First-principles data

## MoNiB2 (P21/m)
PBEsol results
cell volume per atom: 9 Å^3/atom